Simulation summary

HSE06@PBE run on monoclinic S₄Se₂Sn₃ [C2/m], 2D sheet, 1 monolayer finished: theoretical band gap = 1.71 eV
hybrid DFT (HSE06) run on Ba2PtCu [R3m], (11-20) surface, 8.9 Å film finished: theoretical band gap = 0.00 eV